* Ni2SnSb(100) surface in Pbcm, film thickness 7.9 Å: r2SCAN+rVV10 (remark: doubtful: it includes the strain energy of another functional's geometry) surface energy 1.57 J/m²
* Y2CI2 in R-3m: PET-OMAD-S+D3(BJ) (machine-learned potential) shear modulus (Hill average) 26.92 GPa, Young's modulus (Hill average) 66.77 GPa, elastic constant C11 114.8 GPa, elastic constant C12 25.96 GPa, elastic constant C13 16.19 GPa, elastic constant C33 60.29 GPa
* YPt9Ga2 in P4/mmm, neutral Ga-site vacancy, 24-atom supercell: hybrid DFT (HSE06) density of states within about 0.4 eV of the Fermi level 0.548 states/eV per atom
* HfS3 in P21/m, Ir substituting for Hf, 25% Ir: DD-PBE0 theoretical gap between filled and empty levels 1.001 eV, net spin moment of the cell 1 μB, largest spin moment on one atom 0.384 μB
* CdHg5Te6 in P1: TM theoretical gap between filled and empty levels 0.000 eV
* Hf3NbC4 in Cmmm, Si substituting for C (next to 4 Hf and 2 Nb), substitution level 1/16: DFT-PBEsol substitution energy 2.90 eV
* TaTi4WRu6 in Imm2: DFT (r2SCAN) volume 14.7 Å³ per atom
* Cu2C3S3 in P-1, Ca substituting for Cu (site 2 of 3), substitution level 1/8: DFT (LDA) (remark: doubtful: it includes the strain energy of another functional's geometry) substitution energy -3.51 eV